Computed values

We ran SCAN on a (100)-oriented surface of Al5P4As in I-4, no. 82 (film thickness 17.4 Å) (remark: doubtful: it includes the strain energy of another functional's geometry) and found that its surface energy is 1.71 J/m².